Calculated properties

MACE-MPA-0 (machine-learned potential) run on WSeTe (P-6m2, #187), Sb dopant on a Se site (SbSe), sublattice concentration 1/8 (remark: doubtful: it includes the strain energy of another functional's geometry) finished: energy of substitution = 1.86 eV
DFT-PBE run on tetragonal rutile vanadium dioxide, In dopant on a vanadium site (In(V)), sublattice concentration 1/8 finished: unit-cell parameter a = 4.615 Å, lattice parameter c = 2.916 Å, ⟨d⟩ from the doped site to its 6 NNs = 2.150 Å, atomic volume change ΔΩ/Ω0 = 3.711 %
DFT-PBEsol run on (110) B2 NiMn surface (Pm-3m, #221), 12.2 Å thin film finished: E_surf = 2.03 J m-2
DFT-PBE run on RhPd2 (P-3m1), (0001) surface, 13.5 Å film finished: E_surf = 1.35 J m-2
RPBE run on Cu₂Al₃, thin (010)-oriented layer, approx. thickness: 9 Å, orientation: {331} (parent cubic basis), substitution: In for outermost Al finished: average DOS within approximately ±0.2 eV of the Fermi level = 0.364 states/eV per atom
DFT-PBEsol run on ZrNbC2 (R-3m), (11-20) surface, 8.0 Å film finished: work function = 3.58 eV
HSE06@PBE run on (001) stannous fluoride surface (P4₁2₁2, #92), 6.3 Å thin film finished: CBM depth below vacuum = 2.43 eV
MACE-MPA-0 (machine-learned potential) run on W₂Re₂S₇Se (Pm, #6) (remark: doubtful: it includes the strain energy of another functional's geometry) finished: E_form = -0.55 eV atom⁻¹